Calculated properties

crystal, system, functional, remark, acid dissociation constant (pKa) at 25 °C
[Cd(C₃H₄N₂)(H₂O)₅]2+ = [Cd(C₃H₄N₂)(OH)(H₂O)₄]+ + H+ (aqueous), "ligand, in any protonation state: imidazole", PBE0-D3(BJ)/SMD//B3LYP-D4 with 12 explicit outer waters, the same calculation in ωB97M-V/SMD missed its lab check; the method's mean absolute error on like measurements is 2.2 log units, 7.5